PET-MAD-S 1.6+D3(BJ) (machine-learned potential) gives KNaLiCu3P2 (space group R3m) a volume of 17.9 Å³ per atom.
DFT-HSE06 predicts that InGaMgO4 (space group R3m) has a theoretical band gap of 3.76 eV.
DFT-PBEsol predicts that a two-dimensional structure of bismuth oxyfluoride has a theoretical band gap of 3.74 eV.
DFT-r2SCAN gives Pd5Au2Cu (space group I4/mmm) a lattice constant a of 5.516 Å, a lattice constant c of 8.017 Å, a density of 13.48 g/cm³, a mean distance to the nearest neighbour of 2.758 Å, a shortest distance from Cu to its first shell of neighbours of 2.758 Å and a longest distance from Cu to its first shell of neighbours of 2.796 Å.
DFT-PBEsol gives Ir3Si4 (space group C2/m) a density of states within about 0.2 eV of the Fermi level of 0.386 states/eV per atom.
DFT-r2SCAN gives Ti3Ir2Cu (space group P-3m1) a density of states within about 0.2 eV of the Fermi level of 0.716 states/eV per atom.
DFT-r2SCAN predicts that Nb4Mo3Ni2 (space group P-3m1) (-2.25% uniaxial strain along [1-100]) has a mean transverse strain of 0.885 %.
vdW-DF3-opt2 gives In2Al4N5As (space group P3m1) a volume of 13.9 Å³ per atom.
DFT (LDA) gives carbon dioxide (space group P42/mnm) (started as P42/mnm) an energy relative to the R-3c structure of -3.38 meV/atom.
PET-OMAD-S (machine-learned potential) predicts that Ge4Si7C (space group Pm) has a shear modulus (Hill average) of 50.36 GPa, a Young's modulus (Hill average) of 127.2 GPa, a Poisson's ratio (Hill average) of 0.263, a Vickers hardness (empirical estimate) of 7.604 GPa, a longitudinal speed of sound in a polycrystal of 6.541 km/s and a transverse speed of sound in a polycrystal of 3.708 km/s.
DFT-r2SCAN predicts that NiNbGe2 (space group P4/nmm) (spins alternating (110) planes) has a largest spin moment on one atom of 0.176 μB.
DFT-PBEsol predicts that U2Cu2In (space group P4/mbm) (remark: not the ground state) has a formation energy of 0.35 eV per atom.
MS1 gives diiron silicide (space group P-3m1) (+1% biaxial strain in the (0001) plane, other dimensions held) (remark: doubtful) a net magnetic moment of 0.67 μB per atom.
DFT-HSE06 gives Hf2Zr2C3O (space group R-3m) (at 15 GPa) a density of states within about 0.2 eV of the Fermi level of 0.221 states/eV per atom.
revTPSS predicts that InAlPSb (space group P3m1) has a density of states within about 0.2 eV of the Fermi level of 0.064 states/eV per atom.
SevenNet-l3i5 (machine-learned potential) gives CrPt2Ni (space group I-4m2) a volume of 13.8 Å³ per atom.
MACE-MPA-0 (machine-learned potential) predicts that InAl3Sb2As2 (space group R3m) has a bulk modulus of 52 GPa.
DFT-HSE06 gives Ta3W3Ti2 (space group Immm) a volume of 16.8 Å³ per atom.
MACE-MPA-0 (machine-learned potential) predicts that CdHgZnTe3 (space group P3m1) has a volume of 34.4 Å³ per atom.
DFT-PBEsol gives Sn3Ge2SiN8 (space group R3m) (-0.5% uniaxial strain along [1-100]) a theoretical smallest direct gap of 0.728 eV.
DFT-HSE06 predicts that Zn4HgSeTe4 (space group P1) (+2.4% biaxial strain in the (001) plane) has a longest distance from Te to its first shell of neighbours of 2.848 Å and a strain normal to the (001) plane of -2.151 %.
DFT-r2SCAN predicts that BaPbPCl (space group R3m) has a density of 5.205 g/cm³, a mean distance to the nearest neighbour of 2.986 Å, a lattice constant a of 4.379 Å, a lattice constant c of 23.69 Å and a mean distance from the Pb site to its 6 nearest neighbours of 3.325 Å.
DFT-PBEsol predicts that VAgCd2 (space group P4/mmm) has a volume of 18.0 Å³ per atom.
DFT-PBEsol predicts that La2Pd4Pt2Al (space group C2/m) (+3.6% uniaxial strain along [001], other dimensions held) has a theoretical band gap of 0.00 eV.